According to r2SCAN+rVV10, the reaction La(tfac)* + 2 Cl* → La vacancy + LaCl2(tfac)(g) (tfac = trifluoroacetylacetonate) at a top La atom (originally bonded to 8 Cl) on LaCl3(10-10) slab (1.96 nm² supercell) (remark: not checked against measurements) has a desorption energy of the etch product of 4.55 eV. According to HSE06-D3(BJ)//r2SCAN+rVV10, the reaction Hf(OH)4* → Hf vacancy + Hf(OH)4(g) at a top Hf atom (originally bonded to 6 F; already out on the surface, 6.3 Å from its lattice site) on surface-fluorinated monoclinic HfO2(-111) (F coverage: 18.3 atoms/nm²) (with surface reconstruction, 1.31 nm² surface cell) (remark: not checked against measurements; a state is an ion pair, not a neutral adsorbed molecule; a state may be metastable; includes a rearrangement of the surface; the surface has many rebuilt forms, and lower ones may exist; the surface is metastable, as it has a lower form) has a desorption energy of the etch product of 4.08 eV. According to rev-vdW-DF2//r2SCAN+rVV10, the reaction Sn(acnac)3* + F* → Sn vacancy + SnF(acnac)3(g) (acnac = 4-iminopent-2-en-2-olate) at a top Sn atom (originally bonded to 6 F) on SnF4(001) slab (1.65 nm² supercell) (remark: not checked against measurements; a state may be metastable) has a desorption energy of the etch product of 4.29 eV.